DFT results

the reaction CH₃C(O)NCH₂* + O* → CH₃C(O)NCH* + OH* on the Rh(111) surface was studied in optB88-vdW//rev-vdW-DF2 (remark: the same calculation in rev-vdW-DF2 missed its lab check), where its activation energy E_a (reference: reactants adsorbed separately) equals 1.54 eV. the reaction of adsorbed cyclo[C(CHCH)CCHCHCH] with adsorbed O to adsorbed cyclo[C(CCH)CCHCHCH] and OH on Ir(211) was studied in RPBE//rev-vdW-DF2, where its activation energy E_a (reference: reactants adsorbed separately) equals 1.72 eV. Within r2SCAN+rVV10//rev-vdW-DF2, the reaction cymene* + O* → cyclo[C(C(CH3)2)CHCHC(CH3)CHCH]* + OH* on Ru(0001) (cymene: p-cymene) (remark: the same calculation in rev-vdW-DF2 missed its lab check) is found to have an activation energy E_a (reference: reactants adsorbed separately) of 1.58 eV. Within rev-vdW-DF2, the reaction H2* + I* → HI* + H* on Si-terminated hexagonal MoSi2(10-11) (remark: this method missed its lab check; the surface itself rearranges; DFT didn't follow the whole path) is found to have an activation energy E_a (reference: reactants adsorbed separately) of 1.23 eV. the reaction Al(C2H5)3Cl* + Ti(N(CH3)2)2Cl* → Ti(N(CH3)2)2(C2H5)Cl* + Al(C2H5)2Cl* on Al-terminated γ-TiAl(110) was studied in RPBE//rev-vdW-DF2 (remark: DFT didn't follow the whole path), where its activation energy E_a (reference: reactants adsorbed separately) equals 1.54 eV. the reaction NH₃* + F* → NH₂* + HF* on the Mo(321) surface was studied in optB88-vdW//rev-vdW-DF2 (remark: the same calculation in rev-vdW-DF2 missed its lab check), where its activation energy E_a (reference: reactants adsorbed separately) equals 1.20 eV. the elementary step RuF₅* + AlH₂* → RuF₄* + AlH₂F* on Al-terminated RuAl(100) was studied in rev-vdW-DF2 (remark: this method missed its lab check), where its activation energy E_a (reference: reactants adsorbed separately) equals 0.91 eV. Within rev-vdW-DF2, NH₃* + F* → NH₂* + HF* on the Si-terminated PtSi(011) surface (b < a < c) (remark: this method missed its lab check; the saddle is mainly another motion than the bond's breaking; the top lies below the separated reactants or products) is found to have an activation energy E_a (reference: reactants adsorbed separately) of 1.45 eV.